We ran r2SCAN on Li1 O8 W2 Y1 in #13 and found that its spin-orbit-corrected cohesive energy E_coh is 6.37 eV per atom. We ran r2SCAN on K3IrF8 in I4/mmm and found that its spin-orbit-corrected cohesive energy E_coh is 3.72 eV per atom. We ran r2SCAN+rVV10 on Na2HfCl6 in R-3 and found that its spin-orbit-corrected cohesive energy E_coh is 3.99 eV per atom. When HfNb4S8 in P63/mmc is calculated with r2SCAN, the spin-orbit-corrected cohesive energy E_coh is 5.68 eV per atom. When Na2 O7 W2 in #64 is calculated with r2SCAN, the spin-orbit-corrected cohesive energy E_coh is 5.71 eV per atom. When Be4 Hf1 Os1 in #216 is calculated with r2SCAN, the spin-orbit-corrected cohesive energy E_coh is 5.36 eV per atom. We ran r2SCAN on Na3OsO5 in P3121 and found that its spin-orbit-corrected cohesive energy E_coh is 4.36 eV per atom. When C6H14F4HfN2O2 in #15 is calculated with r2SCAN+rVV10, the spin-orbit-corrected cohesive energy E_coh is 4.56 eV per atom. When Hf1 Li3 S8 Y3 in #166 is calculated with r2SCAN, the spin-orbit-corrected cohesive energy E_coh is 5.16 eV per atom. We ran r2SCAN on Li2TaNbOs2Si2 in P-4m2 and found that its spin-orbit-corrected cohesive energy E_coh is 5.76 eV per atom. We ran r2SCAN on Ca2 O7 Ta2 in #63 and found that its spin-orbit-corrected cohesive energy E_coh is 6.84 eV per atom. When PtC8H12S4 in #2 is calculated with r2SCAN+rVV10, the spin-orbit-corrected cohesive energy E_coh is 4.42 eV per atom. We ran r2SCAN on CaY2HfO6 in R3 and found that its spin-orbit-corrected cohesive energy E_coh is 7.04 eV per atom. We ran r2SCAN on Ni2RuIrAl4 in R-3m and found that its spin-orbit-corrected cohesive energy E_coh is 5.26 eV per atom. We ran r2SCAN on La1 Pt2 Ti1 Zn1 in #119 and found that its spin-orbit-corrected cohesive energy E_coh is 4.98 eV per atom. We ran r2SCAN on Al1 Cu1 Ni1 Pt1 in #216 and found that its spin-orbit-corrected cohesive energy E_coh is 4.83 eV per atom.